At the DFT-r2SCAN level, orthorhombic Sc2ZnAl3 (space group Fmmm, orthorhombic) shows an EFG tensor eigenvalue Vzz for Zn of 3.66 ×10²¹ V/m², a quadrupole asymmetry parameter for zinc of 0.02, a magnitude of the Zn quadrupole coupling constant of 10.8 MHz and a highest pure quadrupole resonance frequency of zinc of 3.24 MHz.

At the r2SCAN+U level, rhombohedral K2NiP2O6 (space group R-3m, rhombohedral) shows a Bader partial charge averaged over K sites of 0.86 e, a Bader partial charge averaged over Ni sites of 1.48 e, a Bader partial charge averaged over P sites of 3.04 e and a Bader partial charge averaged over O sites of -1.55 e.

According to r2SCAN+rVV10, K2Zn2CrSe4 (space group C2/m) has a total magnetic moment per atom of 0.00 μB/atom.

At the DFT-HSE06 level, tetragonal ordered Rb1.5K0.5Po (space group P-4m2, tetragonal) shows a calculated min. direct gap of 2.23 eV, a calculated band-gap energy (incl. SOC) of 1.59 eV and a calculated SOC-corrected minimum direct gap of 1.62 eV.

According to r2SCAN+U+rVV10, orthorhombic Rb2MoBr5Cl (space group Fmm2, orthorhombic) has a magnitude of the Mo quadrupole coupling constant of 7.13 MHz, a highest pure quadrupole resonance frequency of molybdenum of 2.12 MHz, an EFG tensor eigenvalue Vzz for Cl of 10.6 ×10²¹ V/m², a quadrupole asymmetry parameter for chlorine of 0.64, a magnitude of the Cl quadrupole coupling constant of 20.9 MHz and a highest pure quadrupole resonance frequency of chlorine of 11.2 MHz.

According to DFT-r2SCAN, Mo6SbS8 (space group R-3) has a modulus of rigidity of 32.4 GPa, an E of 86.2 GPa, a Poisson ratio (ν) of 0.33, a mass density of 5.72 g/cm³, a bulk modulus under hydrostatic loading of 79.8 GPa and a universal elastic anisotropy index of 3.2.

According to DFT-r2SCAN, monoclinic MgPtZn3 (space group P21/m, monoclinic) has a calculated band gap Eg of 0.00 eV.

At the DFT-r2SCAN level, trigonal Ca2MgAu3 (space group P-3m1, trigonal) shows a calculated band-gap energy (incl. SOC) of 0.00 eV.

According to r2SCAN+rVV10, tetragonal Sr4BiAs2 (space group I-42d, tetragonal) has a R at λ = 450 nm of 38 %, a R at λ = 550 nm of 27 %, a R at λ = 633 nm of 19 % and a R at λ = 650 nm of 17 %.

At the r2SCAN+rVV10 level, cubic La3Bi (space group Pm-3m, cubic) shows a modulus of rigidity of 24.1 GPa, an E of 61.8 GPa, a Poisson ratio (ν) of 0.28, a mass density of 8.15 g/cm³, a bulk modulus under hydrostatic loading of 47.4 GPa and a universal elastic anisotropy index of 0.75.

At the DFT-r2SCAN level, cubic TiCoRhAl (space group F-43m, cubic) shows an incompressibility of 191 GPa.

According to DFT-r2SCAN, rhombohedral ScMoN2 (space group R-3m, rhombohedral) has a real part of the relative permittivity at 633 nm of 1.4 and an imaginary permittivity ε″ at 633 nm of 11.

At the DFT-r2SCAN level, UTcNi2 (space group P4/mmm) shows a L* of 80, a CIELAB red-green coordinate a* of 2, a b* coordinate in CIELAB colour space of -5 and a C* of 6.

At the r2SCAN+rVV10 level, tetragonal LaCuBi2 (space group P4/nmm, tetragonal) shows an incompressibility of 65 GPa.

At the r2SCAN+U level, trigonal TlMnNpCl6 (space group P-31c, trigonal) shows an EFG tensor eigenvalue Vzz for Tl of -1.71 ×10²¹ V/m², a quadrupole asymmetry parameter for thallium of 0.00, an EFG tensor eigenvalue Vzz for Mn of -0.096 ×10²¹ V/m², a quadrupole asymmetry parameter for manganese of 0.00, a magnitude of the Mn quadrupole coupling constant of 0.766 MHz and a highest pure quadrupole resonance frequency of manganese of 0.230 MHz.

According to DFT-r2SCAN, tetragonal MgZrPd2Ag2In2 (space group P-4m2, tetragonal) has a shortest Ag–In distance of 2.82 Å, a shortest Mg–Ag distance of 2.82 Å, a shortest Pd–In distance of 2.82 Å and a shortest Zr–Pd distance of 2.82 Å.

At the HSE06 with spin–orbit coupling level, rhombohedral ScInSe2 (space group R3m, rhombohedral) shows an electron band mass of 0.38 m₀.

According to r2SCAN+rVV10, orthorhombic La5P4Te (space group Immm, orthorhombic) has a ⟨V_Bader⟩(La) of 22.8 Å^3, a ⟨V_Bader⟩(P) of 33.6 Å^3 and a ⟨V_Bader⟩(Te) of 39.4 Å^3.

According to DFT-HSE06, orthorhombic GdYAg2Se4 (space group Cmm2, orthorhombic) has a calculated min. direct gap of 1.83 eV.

According to r2SCAN+U, trigonal NaAgMoCl6 (space group P-31c, trigonal) has a convex hull distance ΔE_hull of 33 meV/atom and a mass density of 3.33 g/cm³.

According to DFT-r2SCAN, La2Ni4In5 (space group Fmmm) has an unscreened Drude plasma energy of 3.31 eV, a lowest of the three principal unscreened plasma energies of 3.10 eV, a lowest plasmon energy of 12.00 eV, a −ε1/ε2 at 633 nm of 0.13, a solar absorptivity of the opaque material of 40 % and a visible light transmission (VLT) through a 10 nm film of 29 %.

At the DFT-r2SCAN level, L12 LuPt3 (space group Pm-3m) shows an interband imaginary permittivity ε″ at 3 eV of 19 and an interband imaginary permittivity ε″ at 5 eV of 12.

According to DFT-r2SCAN, CuMg30AlO32 (space group P4/mmm) has a cell volume per atom of 9.3 Å³/atom.

According to DFT-r2SCAN, monoclinic ZrTa8Nb2 (space group C2/m, monoclinic) has a volume-normalized absorption cross section of a small nanosphere in water (400–700 nm) of 18 μm²/μm³ and a volume-normalized absorption cross section of a small nanosphere in water (700–1350 nm) of 3.5 μm²/μm³.

At the r2SCAN+rVV10 level, Tl(H2)(SeH) (space group P21/c) shows an electron band mass of 0.64 m₀.

At the r2SCAN+rVV10 level, monoclinic Cs3Th2PuSe6 (space group C2/m, monoclinic) shows a magnitude of ms(Pu) with SOC of 5.04 μB and a total ms (with SOC) of 6.39 μB per formula unit.

At the DFT-r2SCAN level, rhombohedral CaY2Sc (space group R3m, rhombohedral) shows an interband imaginary permittivity ε″ at 0.5 eV of 51, an interband imaginary permittivity ε″ at 0.75 eV of 45, an interband imaginary permittivity ε″ at 1 eV of 31, an interband imaginary permittivity ε″ at 1.25 eV of 25, an interband imaginary permittivity ε″ at 1.5 eV of 21 and an interband imaginary permittivity ε″ at 2 eV of 16.

According to DFT-r2SCAN, Y5Fe2Bi (space group I4/mcm) (remark: metallic, and in good metals electrons carry most of the heat) has a bulk modulus divided by modulus of rigidity of 1.71, a vl of 4.01 km/s, a shear sound velocity of 2.30 km/s, a Debye sound velocity vD of 2.56 km/s, a Debye temperature of 255 K and a glass limit of κ_lat of 0.54 W/(m K).

According to r2SCAN+rVV10 shifted to the HSE06 gap, monoclinic CsAgLaBr6 (space group C2, monoclinic) has a refractive index n (λ → ∞) of 1.98, an optical dielectric constant of 3.93, a refractive index at a wavelength of 589 nm of 2.35, a Δn(λ → ∞) of 0.417, a birefringence at 589 nm of 1.256 and a direct absorption onset at α = 1 μm⁻¹ of 1.32 eV.

According to r2SCAN+rVV10, monoclinic La4AuSe2S (space group P2/m, monoclinic) has a stiffness coefficient c46 of 14.2 GPa.

According to DFT-r2SCAN, tetragonal LaAgTa2O7 (space group I-4m2, tetragonal) has an incompressibility of 113 GPa.

At the r2SCAN+rVV10 level, monoclinic BiGaTe (space group Pm, monoclinic) shows a convex hull distance ΔE_hull of 50 meV/atom, a cohesion energy of 2.92 eV/atom, a mass density of 6.47 g/cm³ and an E_form (SOC) of -0.211 eV/atom.